{"compound": "monoclinic ordered CuTe₀.₅Se₁.₅", "space_group": "Cc", "method": "r2SCAN", "shortest distance between two atoms [Å]": 2.386}
{"compound": "monoclinic CsMoO₃", "space_group": "P2₁/m", "method": "r2SCAN", "shortest distance between two atoms [Å]": 1.737}
{"compound": "monoclinic HfH₂Se₂", "space_group": "C2/m", "method": "HSE06", "shortest distance between two atoms [Å]": 0.745}
{"compound": "monoclinic Au₈In", "space_group": "C2/m", "method": "PBEsol", "shortest distance between two atoms [Å]": 2.868}
{"compound": "monoclinic InGaSe₃", "space_group": "Cc", "method": "HSE06", "shortest distance between two atoms [Å]": 2.345}
{"compound": "monoclinic Ca₈RhAg₂", "space_group": "C2/m", "method": "r2SCAN", "shortest distance between two atoms [Å]": 2.941}
{"compound": "Sc2Ni6Si", "space_group": "C2/m", "method": "r2SCAN", "shortest distance between two atoms [Å]": 2.233}
{"compound": "monoclinic Fe₂IrRh₆", "space_group": "C2/m", "method": "PBEsol", "shortest distance between two atoms [Å]": 2.588}